First-principles data

TaNi5 (100) (space group C2/m, #12), 15.2 Å film | HSE12s | theoretical band gap: 0.00 eV